Calculated properties

PBEsol run on gallium aluminum nitride GaAlN2 (Pmc21, orthorhombic), -2% isotropic strain within the (001) plane finished: calculated Eg = 3.05 eV